{"compound": "bcc Fe", "space_group": "Im-3m", "method": "r2SCAN meta-GGA", "elastic constant C12 [GPa]": 152.2, "elastic constant C44 [GPa]": 109.1, "largest spin moment on one atom [μB]": 2.821, "transverse speed of sound in a polycrystal [km/s]": 2.975, "elastic Debye temperature [K]": 434.6, "measured": "C12 141 GPa (α, single crystal), C44 118 GPa (single crystal, 300 K), ordered moment 2.18 μB (for Fe, spin moment, 3d plus 4s, neutron diffraction), transverse speed of sound 3224 m/s (293 K), Debye temperature 467 K (α, bulk)"}